DFT results

| Compound | Symmetry | Functional | Result |
|---|---|---|---|
| Gd2CdS4 | No. 227 | HSE06 hybrid DFT | calculated Eg 2.00 eV |
| Rb3V2Cl9 | P63/mmc | r²SCAN+U+rVV10 | vanadium electric field gradient (Vzz) 7.33 ×10²¹ V/m²; η of the EFG at V 0.00; V NQCC (absolute value) 9.22 MHz; position of the highest-frequency peak in the vanadium NQR spectrum 1.98 MHz |